| Compound | Case | Theory | Remark | log10 of the barrier-crossing rate in s⁻¹ per vacant site from the gas phase at 100 °C and 1 Torr | log10 of the barrier-crossing rate in s⁻¹ per vacant site from the gas phase at 200 °C and 1 Torr | log10 of the barrier-crossing rate in s⁻¹ per vacant site from the gas phase at 300 °C and 1 Torr | log10 of the barrier-crossing rate in s⁻¹ per vacant site from the gas phase at 400 °C and 1 Torr | log10(k/s⁻¹) from the adsorbed state at 100 °C | log10(k/s⁻¹) from the adsorbed state at 200 °C |
|---|---|---|---|---|---|---|---|---|---|
| α-cristobalite SiO2(101) surface with 4.9 single silanol groups/nm² | reaction O-WF5* + HCOOH → O-WF4(O2CH)* + HF (co-reactant's ligand exchange; following O-H* + WF6 → O-WF5* + HF; the grafted W is bonded to one O of the surface), A_cell = 1.63 nm² | transition-state theory on HSE06-D3(BJ)//r2SCAN+rVV10 | r2SCAN+rVV10 missed its lab check on barriers; a higher saddle may lie on the way; the products lie above the transition state | -3.8 | -2.9 | -2.3 | -1.9 | -2.8 | 0.3 |